{"formula": "interstitial molecular O₂ in amorphous InGaZnO₄", "case": "at a site beside a void where it rests at charge 0 as a triplet O2 molecule, with O bonded to Zn at 2.47 Å, and O bonded to In at 2.52 Å, In at 2.59 Å, Fermi level at the conduction band minimum, against O2 gas", "xc": "DD-PBE0", "remark": "a learned potential made the glass; not checked against measurements, and a related check on crystals missed; without dispersion; one site in one model", "E_form, charge state 0 [eV]": 1.34, "E_form, charge state -1 [eV]": 0.00, "E_form, charge state -2 [eV]": -1.07}
{"formula": "a-SiO₂ with an OH site density of 4.1 sites/nm²", "case": "reaction O-H* + AlMe2(OiPr) → O-AlMe2* + iPrOH (AlMe2(OiPr) = isopropoxodimethylaluminium) at a full inhibitor layer of (dimethylamino)trimethylsilane (bound by SiMe3(NMe2) + H* → SiC3H9* + C2H7N; 2.8 per nm²), 1.45 nm² cell", "xc": "optB88-vdW//r²SCAN+rVV10", "remark": "not checked against measurements; one patch of a glass that a learned potential made; the slab has a lower form", "transition-state level, with the zero of energy at the separated reactants [eV]": -0.01, "surface reaction barrier starting from the adsorbed state [eV]": 0.81, "reaction energy with the products still adsorbed, referenced to the separated reactants [eV]": -0.65, "overall reaction energy, separated reactants to separated products [eV]": -0.37}
{"formula": "Mo", "sg": "#229", "case": "interstitial fluorine, most stable site, F next to 4 Mo, F taken from F2 gas", "xc": "PBEsol on rescaled r²SCAN geometries", "remark": "not checked against measurements", "heat of solution without zero-point correction [eV]": 1.68, "E_sol incl. r2SCAN ZPE [eV]": 1.73}
{"formula": "a-HfO₂ with an OH site density of 6.7 sites/nm²", "case": "reaction O-H* + Ru(tmm)(CO)3 → O-Ru(CO)3(tmm·H)* (Ru(tmm)(CO)3 = tricarbonyl(trimethylenemethane)ruthenium) at a full inhibitor layer of acetylacetone (enol) (bound by Hacac + OH* → C5H7O2* + H2O; 3.3 per nm²), less one molecule per cell,, 1.19 nm² cell, gas at 10 Pa", "xc": "transition-state theory on optB88-vdW//r²SCAN+rVV10", "remark": "not checked against measurements; a higher saddle may lie on the way; an unconfirmed saddle; one patch of a glass that a learned potential made; the product can fall back, so it assumes a further step that takes 1 s; with estimated vibrations", "log10 of the net rate per site in s⁻¹ at 150 °C, for this reaction in the absence of competing ones": -23.5, "log10 of the net rate per site in s⁻¹ at 250 °C, for this reaction in the absence of competing ones": -21.8, "log10 of the net rate per site in s⁻¹ at 350 °C, for this reaction in the absence of competing ones": -20.6}
{"formula": "alpha-Al₂O₃", "case": "nitrogen–nitrogen complex (N_{O}–N_{O}), in its lowest form at each charge", "xc": "HSE06 hybrid DFT", "remark": "not checked against measurements", "ΔV_rel (q = +1, EF = EV) [Å^3]": 5.6, "relaxation volume (charge state +1, electron reservoir at the CBM) [Å^3]": 13.8}
{"formula": "amorphous phase of In-Ga-Zn-O with 1:1:4 cation stoichiometry", "case": "Zn atom (neighbours O at 1.94, 1.95, 1.96 and 2.01 Å; nearest metal Zn at 2.95 Å), defect-free, quenched sample 2", "xc": "HSE06 ΔSCF on r²SCAN geometries", "remark": "not checked against measurements; a learned potential made the glass", "EB(Zn 2p) − ⟨EB(Zn 2p, defect-free film)⟩ [eV]": -0.17}
{"formula": "gas-phase dissociative ionization e⁻ + AlMe2(O2CH) → AlMe(O2CH)⁺ + CH3 + 2 e⁻", "xc": "PBE0-D3(BJ)//ωB97X-D3(BJ)", "remark": "not checked against measurements", "thermodynamic energy threshold E_thr at 0 K [eV]": 9.94}
{"formula": "Mo/N-terminated β-Mo₂N(001) covered with atomic fluorine", "case": "1.08 nm² cell", "xc": "RPBE//rev-vdW-DF2", "remark": "not checked against measurements; the surface itself rearranges; may be far too high, as forms that rebuild the surface were set aside", "mean energy of formation per adsorbate from F₂(g) at 22.2 per nm² [eV]": -2.08}